DFT results

Compound & Symmetry & Case & Functional & Result \\
\hline
Ba3HfMnO9Ti & P3m1 & - & mBJ & hole conductivity effective mass (directional harmonic mean) 1.433 m0; largest local spin magnetic moment μ_spin 2.525 Bohr magnetons \\
TlNbOBr4 & C2 & -0.8% biaxial strain in the (010) plane & DFT-LDA & hole conductivity effective mass (directional harmonic mean) 0.571 m0 \\
ordered In0.75Ga0.25Se & P3m1 & -0.8% uniaxial strain along [11-20] & rev-vdW-DF2 & computed smallest direct gap 0.183 eV \\
Zr3S & P6322 & - & r2SCAN meta-GGA & formation enthalpy -0.87 eV per atom \\
LiTaIrAl & F-43m & - & HSE06 hybrid DFT & formation enthalpy -0.84 eV per atom \\
As3CdCsO6 & R3 & - & HSE06@PBE & computed smallest direct gap 3.934 eV \\
AlCo3Mo2 & Cmmm & - & vdW-DF3-opt2 & N(E) within ~0.2 eV of EF 0.783 states/eV per atom \\
NiAs-type ScTe & P63/mmc & -0.8% uniaxial strain along [11-20] & MS2 & volume 25.1 A^3/atom \\